Simulation summary

Calculations on the reaction O-H* + MoOCl4 → O-MoOCl3* + HCl at a full inhibitor layer of (dimethylamino)trimethylsilane (bound by SiMe3(NMe2) + H* → SiC3H9* + C2H7N; 2.8 per nm²), less one molecule per cell, on amorphous SiO2 surface with an OH density of 4.1 nm⁻² (slab cell with a surface area of 1.45 nm²) with rev-vdW-DF2//r2SCAN+rVV10 (remark: not checked against measurements; one patch of a glass that a learned potential made; the slab has a lower form) yield an energy of the transition state with respect to the separated reactants of 0.45 eV, a transition-state energy relative to the adsorbed state of 0.99 eV, an inhibitor-induced shift in transition-state energy (inhibited minus uninhibited surface, each at its best site) of 0.74 eV, a reaction energy from the separated reactants to the adsorbed products of 0.05 eV and an energy of the separated products relative to the separated reactants of 0.27 eV. Calculations on the reaction Ru(EtCp)2 → C14H17Ru* + H* (by C-H scission, on the surface's metal atoms; Ru(EtCp)2 = bis(ethylcyclopentadienyl)ruthenium) at a full inhibitor layer of butylphosphonic acid (bound by BuPO3H2 → PC4H10O3* + ½ H2; 5.6 per nm²) on clean TiN(100) (slab cell with a surface area of 1.78 nm²) with r2SCAN+rVV10 (remark: not checked against measurements; a surface atom is drawn up, over an unknown barrier; from a constrained structure, not a true saddle; its electronic state is in doubt) yield an energy of the transition state with respect to the separated reactants of 9.42 eV, a transition-state energy relative to the adsorbed state of 9.88 eV and an inhibitor-induced shift in transition-state energy (inhibited minus uninhibited surface, each at its best site) of 9.10 eV. Calculations on the reaction [CH3O]* + Ru(tmm)(CO)3 → [CH3O]Ru(tmm)(CO)2* + CO (Ru(tmm)(CO)3 = tricarbonyl(trimethylenemethane)ruthenium) at a full inhibitor layer of trimethoxy(propyl)silane (bound by Si(nPr)(OMe)3 → SiC5H13O2* + CH3O*; 1.3 per nm²) on bare C54-phase TiSi2(001) (slab cell with a surface area of 1.57 nm²) with optB88-vdW//r2SCAN+rVV10 (remark: not checked against measurements; a higher saddle may lie on the way; a spectator ligand has slipped on or left its metal; an unconfirmed saddle; the slab has a lower form) yield an energy of the transition state with respect to the separated reactants of 0.21 eV and a transition-state energy relative to the adsorbed state of 1.10 eV. Calculations on the reaction O-H* + HfCl4 → O-HfCl3* + HCl at a full inhibitor layer of butanethiol (bound by BuSH + OH* → C4H9S* + H2O; 3.1 per nm²), less one molecule per cell, on amorphous Ta2O5 surface with an OH density of 4.7 nm⁻² (slab cell with a surface area of 1.27 nm²) with r2SCAN+rVV10 (remark: not checked against measurements; an unconfirmed saddle; one patch of a glass that a learned potential made; the slab has a lower form) yield an energy of the transition state with respect to the separated reactants of -1.03 eV, a transition-state energy relative to the adsorbed state of 0.79 eV and an inhibitor-induced shift in transition-state energy (inhibited minus uninhibited surface, each at its best site) of 0.35 eV. With rev-vdW-DF2//r2SCAN+rVV10, we obtain for the reaction Mo(MeCp)(CO)2(NO) → Mo(MeCp)(CO)2(NO)* (between the inhibitors; Mo(MeCp)(CO)2(NO) = dicarbonyl(methylcyclopentadienyl)(nitrosyl)molybdenum) at a full inhibitor layer of butanethiol (bound by BuSH → C4H9S* + ½ H2; 5.9 per nm²), less one molecule per cell, on bare Mo(110) surface (slab cell with a surface area of 1.54 nm²) (remark: not checked against measurements; the inhibitors move aside, over an unknown barrier; the top may be a constrained point on the way into the layer) an energy of the transition state with respect to the separated reactants of 0.77 eV and a transition-state energy relative to the adsorbed state of 1.12 eV. With optB88-vdW//r2SCAN+rVV10, we obtain for the reaction MoCp2H2 → MoH(C5H5)2* + H* (MoCp2H2 = bis(cyclopentadienyl)dihydridomolybdenum) on bare Ru(0001) surface (slab cell with a surface area of 1.01 nm²) (remark: r2SCAN+rVV10 missed its lab check on barriers; a higher saddle may lie on the way; a lower path may exist; a structure isn't fully relaxed) an energy of the transition state with respect to the separated reactants of -1.99 eV. Calculations on the reaction O-H* + HfI4 → O-HfI3* + HI on β-Si3N4(0001) with 6.0 × 10¹⁴ cm⁻² OH and 6.0 × 10¹⁴ cm⁻² NH (slab cell with a surface area of 1.50 nm²) with rev-vdW-DF2//r2SCAN+rVV10 (remark: r2SCAN+rVV10 missed its lab check on barriers; a lower path may exist; the slab has a lower form) yield an energy of the transition state with respect to the separated reactants of 0.24 eV. Calculations on the reaction [CO2]H* + RuO4 → [CO2]ORuO2(OH)* at a full inhibitor layer of HCOOH (bound by HCOOH → CHO2* + ½ H2; 6.7 per nm²) on bare Cu(111) (1.48 nm² cell) with r2SCAN+rVV10 (remark: not checked against measurements) yield an energy of the transition state with respect to the separated reactants of -0.35 eV, a transition-state energy relative to the adsorbed state of 1.24 eV and a reaction energy from the separated reactants to the adsorbed products of -1.93 eV. Calculations on the reaction O-H* + MoOF4 → O-MoOF3* + HF at a full inhibitor layer of bis(dimethylamino)dimethylsilane (bound by SiMe2(NMe2)2 + H* → SiC4H12N* + C2H7N; 1.8 per nm²) on amorphous Al2O3 with 7.2 OH per nm² (1.11 nm² cell) with rev-vdW-DF2//r2SCAN+rVV10 (remark: not checked against measurements; a higher saddle may lie on the way; one patch of a glass that a learned potential made; the slab has a lower form) yield an energy of the transition state with respect to the separated reactants of -0.73 eV, a transition-state energy relative to the adsorbed state of 0.34 eV and an inhibitor-induced shift in transition-state energy (inhibited minus uninhibited surface, each at its best site) of 0.31 eV. With optB88-vdW//r2SCAN+rVV10, we obtain for the reaction MoCp2H2 → C10H11Mo* + H* (by C-H scission; MoCp2H2 = bis(cyclopentadienyl)dihydridomolybdenum) at a full inhibitor layer of (dimethylamino)trimethylsilane (bound by SiMe3(NMe2) → SiC5H14N* + ½ H2; 2.0 per nm²) on bare W(110) surface (slab cell with a surface area of 1.48 nm²) (remark: not checked against measurements; other bonds change too; the inhibitors move aside, over an unknown barrier; the top may be a constrained point on the way into the layer) an energy of the transition state with respect to the separated reactants of 1.75 eV. Calculations on the reaction [C5H9O2]* + HfCp(NMe2)3 → NMe2* + [C5H9O2]Hf(C5H5)(NMe2)2* (HfCp(NMe2)3 = (cyclopentadienyl)tris(dimethylamido)hafnium) at a full inhibitor layer of pivalic acid (bound by tBuCOOH + OH* → C5H9O2* + H2O; 3.3 per nm²), less one molecule per cell, on amorphous HfO2 surface with an OH density of 6.7 nm⁻² (slab cell with a surface area of 1.19 nm²) with rev-vdW-DF2//r2SCAN+rVV10 (remark: not checked against measurements; an unconfirmed saddle; one patch of a glass that a learned potential made) yield an energy of the transition state with respect to the separated reactants of 1.12 eV and a transition-state energy relative to the adsorbed state of 2.01 eV. Calculations on the reaction Si-O + H2O → Si-OH + H-O of one molecule with one Si-O bond in SiO2 (amorphous, Si:OH = 6:1, model formula Si36O75H6) (one representative site, d(Si–O) = 1.62 Å, ∠Si–O–Si = 131°, attacked Si bound to 4 O, leaving O to 2 Si) with r2SCAN on r2SCAN+rVV10 geometries (remark: barely checked against measurements; the glass is a bond-switching model; probably about 0.2 eV too low, to judge by coupled cluster on molecules) yield an energy of the transition state with respect to the separated reactants (free molecule and glass) of 1.38 eV and an activation energy Ea from the lowest-energy pre-reaction state at the bond of 1.48 eV. With HSE06-D3(BJ)//r2SCAN+rVV10, we obtain for the reaction O-[C3H9Si]* + MoO2Cl2 → O-MoOCl2(O[C3H9Si])* at a full inhibitor layer of (dimethylamino)trimethylsilane (bound by SiMe3(NMe2) + H* → SiC3H9* + C2H7N; 2.7 per nm²) on amorphous MoO3, OH coverage 4.1 nm⁻² (native MoOx model) (slab cell with a surface area of 1.46 nm²) (remark: not checked against measurements; from a constrained structure, not a true saddle; one patch of a glass that a learned potential made) an energy of the transition state with respect to the separated reactants of 0.46 eV and a transition-state energy relative to the adsorbed state of 0.91 eV.